Al(acac)3 adsorbed on bare Cu(111), coverage 0.67 per nm², intact by r2SCAN+rVV10 -> shortest bond from adsorbate O to surface Cu 2.37 Å, largest change in C-O bond length on adsorption 0.030 Å, largest change in Al-O bond length on adsorption 0.018 Å, largest change in C-C bond length on adsorption 0.015 Å